DFT results

Crystal & Symmetry & Method & Result \\
\hline
Y$_{9}$C$_{4}$OI$_{8}$ & Pmmn & r2SCAN+rVV10 & spin polarisation of the current, negative for the minority spin 0.0 %; root-mean-square Fermi velocity 2.53 10⁵ m/s; lowest plasma frequency of any direction 0.20 eV; resistivity times mean free path 92.8 10⁻¹⁶ Ω m²; resistivity times mean free path, along the best axis 41.6 10⁻¹⁶ Ω m²; highest plasma frequency 1.95 eV \\
BaSrNH & P3m1 & r2SCAN+rVV10 & change of the mean refractive index with pressure 25.62 10⁻³ per GPa; largest stress-optic coefficient 49.25 per TPa; largest acousto-optic figure of merit for longitudinal sound 45.62 10⁻¹⁵ s³/kg; largest Brillouin figure n⁷p²/ρv 1514 10⁻⁹ m² s/kg \\